Calculations on an In_Mg center in MgCuP in P6₃/mmc, #194 (1 out of 24) with r2SCAN+SOC yield a DOS within ~0.4 eV of E_F of 0.102 states/eV per atom.
With PBEsol, we obtain for Zr substituting for Y in YScCS in R3m (1 in 13) a DOS within ~0.4 eV of E_F of 0.096 states/eV per atom.